First-principles data

Crystal; Symmetry; System; Method; Remark; Magnetic moment per atom [Bohr magnetons per atom]
Ce2 Pb3 Pt4 Zn1; P-4m2; -; DFT (PBEsol); -; 0.14
γ′-tetracobalt nitride; -; -; WC; -; 1.23
Al1 Co1 Fe1; I4mm; same cell size and shape as FeCoGa; WC; -; 1.11
CuAl2-type iron distannide; -; -; PBEsol+SOC; -; 0.47
O4 Se1; C2/c; -; MVS; not the ground state; 0.40
Mn1 P1 Rb1; P4/nmm; -; DFT (PBEsol); -; 0.54
Fe1 Ge2 Mn1 Y1; I-4m2; +1.5% biaxial (001) strain at constant perpendicular cell length; DFT (r2SCAN); -; 1.22
Cs1 Mo1 O6 S1; P312; -; PBEsol+SOC; -; 0.08
IrMn7; Fm-3m; -; DFT (PBEsol); doubtful; 0.00
Li2 Mn1 Se4 Zr1; P2/m; antiferromagnetic order between adjacent (100) planes; DFT (PBEsol); -; 0.00
FeRu4In5; P4/mmm; at 2.5 GPa; DFT (r2SCAN); -; 0.25
Ca1 La2 O6 Rh1; R-3; -2.25% biaxial (0001) strain at constant perpendicular cell length; OFR2; -; 0.10
Cr6 Fe1 Pt5; Immm; -; DFT (r2SCAN); doubtful; 0.60
Cr1 Cu2 Se4 Si1; Pmn2_1; +3.6% biaxial (100) strain at constant perpendicular cell length; vdW-DF2; -; 0.50
Co2 Cu2 Pt1; R-3m; same cell size and shape as Co2NiCu2; DFT (PBEsol); -; 0.67
Co3AuN; P-4m2; -; PBEsol+SOC; not the ground state; 0.00